Computed values

Within SevenNet-0 (machine-learned potential), hexagonal zirconium molybdenum boride (Zr₂MoB₆) (P6/mmm) is found to have a lowest optical phonon at the zone centre (negative if imaginary) of 155.2 cm⁻¹.
Within mTASK, cubic Na₄Cd₄As₃P (P4̄3m) is found to have a hole mass (harmonic mean over directions) of 0.160 m_e.
Within DFT-HSE06, monoclinic Ba₄GeBr₄ (C2/m) is found to have a volume of 44.5 Å³ per atom.
Lu4As2SbBi (P2/m) was studied in DFT-HSE06, where its theoretical band gap equals 0.00 eV.
rhombohedral calcium bismuth sulfide (CaBi₂S₄) (R3̄m) was studied in SevenNet-0+D3(BJ) (machine-learned potential), where its shear modulus (Hill average) equals 19.24 GPa, its Young's modulus (Hill average) equals 50.42 GPa, its elastic constant C11 equals 81.72 GPa, its elastic constant C12 equals 32.74 GPa, its elastic constant C13 equals 30.62 GPa and its elastic constant C33 equals 55.08 GPa.
A slab cut parallel to the (010) plane of Y₆C₂NTe₃ (film thickness ca. 11 Å, Miller–Bravais indices {11-20} in the underlying hexagonal lattice) was studied in DFT-PBEsol, where its work function equals 3.30 eV.
Within HSEsol, L12 Pt3Ag (Pm-3m) (remark: doubtful) is found to have a mean Fermi velocity of 4.980 10⁵ m/s.
The neutral Si vacancy (V_Si) (next to 2 C and 2 Ge) in orthorhombic SnSi₇C₂Ge₆ (Imm2) (pure-element reservoirs, 32-atom supercell) was studied in DFT-PBEsol, where its formation energy equals 0.17 eV.
Within DFT-PBEsol, the (100) surface of orthorhombic magnesium cadmium zinc selenide (Mg₂CdZn₂Se₅) (Imm2) (8.2 Å thick film) is found to have an ionization energy of 5.91 eV.
Within PBEsol+D3, the neutral Se vacancy (V_Se) in tetragonal CdZn₂SSe₂ (I4̄m2) (pure-element reservoirs, 30-atom supercell) (remark: doubtful: it includes the strain energy of another functional's geometry) is found to have a formation energy of 2.99 eV.
Within PET-MAD-S 1.6 (machine-learned potential), cubic intermetallic YAuCuIn (F4̄3m) is found to have a shear modulus (Hill average) of 22.76 GPa, a Young's modulus (Hill average) of 62.38 GPa, an elastic constant C11 of 98.40 GPa, an elastic constant C12 of 71.21 GPa, an elastic constant C44 of 32.14 GPa and a Poisson's ratio (Hill average) of 0.370.
The (010) surface of orthorhombic intermetallic V₃Mo (Cmcm) (8.4 Å thick film) was studied in r²SCAN+SOC, where its work function equals 4.70 eV.
The (110) surface of tetragonal hafnium telluride (HfTe₄) (P4/mcc) (9.2 Å thick film) was studied in r²SCAN+rVV10, where its surface energy equals 0.24 J/m².
Within vdW-DF2, the (001) surface of Gd2CoAl4Ge2 (I4/mmm) (9.7 Å film) (remark: doubtful: it includes the strain energy of another functional's geometry) is found to have a surface energy of 0.74 J/m².
Within DFT-r2SCAN, monoclinic intermetallic Ag₆ZnGa₅ (C2/m) is found to have a density of states within about 0.4 eV of the Fermi level of 0.305 states/eV per atom.
Mg5Sn2 (C2/c) was studied in DFT-r2SCAN, where its density of states within about 0.4 eV of the Fermi level equals 0.354 states/eV per atom.